DFT results

| crystal | symmetry | case | method | result |
|---|---|---|---|---|
| BiSbTe3 | R3m | - | r2SCAN+D3(BJ) | lowest optical phonon at the zone centre (negative if imaginary) 42.98 cm⁻¹ |
| LiK₄F₅ | R3̄m | - | SevenNet-0 (machine-learned potential) | lowest optical phonon at the zone centre (negative if imaginary) -205.9 cm⁻¹ |
| RuSn2 | P42/mnm | - | RPBE | lowest optical phonon at the zone centre (negative if imaginary) 42.64 cm⁻¹ |
| Al₂AsSb | R3m | - | PET-OMat-S (machine-learned potential) | lowest optical phonon at the zone centre (negative if imaginary) 58.85 cm⁻¹ |
| Cs3Mn2CrF12 | Amm2 | - | PET-OMat-S (machine-learned potential) | lowest optical phonon at the zone centre (negative if imaginary) 33.67 cm⁻¹ |
| SnGe | C2/m | +1.5% (010) biaxial strain | GFN1-xTB (tight binding) | lowest optical phonon at the zone centre (negative if imaginary) 35.12 cm⁻¹ |
| HfZrW2Mo2 | Imm2 | - | PET-OMAD-S (machine-learned potential) | lowest optical phonon at the zone centre (negative if imaginary) 126.4 cm⁻¹ |
| AlNiCu₂ | Fm3̄m | under 6 GPa pressure | GGA-PBEsol | lowest optical phonon at the zone centre (negative if imaginary) 188.4 cm⁻¹ |
| HfFe₂SrO₆ | R32 | - | MACE-MPA-0 (machine-learned potential) | lowest optical phonon at the zone centre (negative if imaginary) -220.1 cm⁻¹ |
| WC-type VN | - | +3% strain along [11̄00], no Poisson relaxation | GFN1-xTB (tight binding) | lowest optical phonon at the zone centre (negative if imaginary) 358.6 cm⁻¹ |
| ideal β-cristobalite SiO₂ | - | - | DFT-LDA | lowest optical phonon at the zone centre (negative if imaginary) -82.69 cm⁻¹ |
| RuCoAl2 | Fm-3m | -1.6% uniaxial strain along [111] | GGA-PBE | lowest optical phonon at the zone centre (negative if imaginary) 213.6 cm⁻¹ |
| WTa | Cmmm | - | PET-MAD-S 1.6 (machine-learned potential) | lowest optical phonon at the zone centre (negative if imaginary) 123.3 cm⁻¹ |
| C | R3̄m | +1% strain along [112̄0], no Poisson relaxation | DFT-LDA | lowest optical phonon at the zone centre (negative if imaginary) 19.13 cm⁻¹ |
| AlB2-type HfB2 | P6/mmm | at 4 GPa | GGA-PBEsol | lowest optical phonon at the zone centre (negative if imaginary) 460.3 cm⁻¹ |
| wurtzite CuCl | P6₃mc | +3% (0001) biaxial strain | DFT-LDA | lowest optical phonon at the zone centre (negative if imaginary) 24.69 cm⁻¹ |
| ZnHgSeTe | R3m | - | SevenNet-l3i5+D3(BJ) (machine-learned potential) | lowest optical phonon at the zone centre (negative if imaginary) 25.41 cm⁻¹ |
| AlGa₃PAs₃ | Pm | - | PET-OMAD-S (machine-learned potential) | lowest optical phonon at the zone centre (negative if imaginary) 66.45 cm⁻¹ |
| MoSnSrO₆ | P312 | keeping the CaSnMoO₆ lattice | GGA-PBEsol | lowest optical phonon at the zone centre (negative if imaginary) 51.92 cm⁻¹; mean electronic relative permittivity 4.792; long-wavelength refractive index (mean over directions) 2.189; birefringence (extraordinary less ordinary index) -0.339 |
| Al₂NP | P3m1 | under 10 GPa pressure | PBE+D3 | lowest optical phonon at the zone centre (negative if imaginary) 141.4 cm⁻¹ |
| PtPdFe₆ | P4/mmm | - | EAM (force field) | lowest optical phonon at the zone centre (negative if imaginary) 98.51 cm⁻¹ |
| Sn₃C₂Ge | Cm | - | MACE-MPA-0 (machine-learned potential) | lowest optical phonon at the zone centre (negative if imaginary) 51.06 cm⁻¹ |
| nickeline (NiAs) | - | - | MACE-MPA-0 (machine-learned potential) | lowest optical phonon at the zone centre (negative if imaginary) 96.70 cm⁻¹ |
| VTiO₄ | Pmc2₁ | - | MACE-MPA-0 (machine-learned potential) | lowest optical phonon at the zone centre (negative if imaginary) 18.31 cm⁻¹ |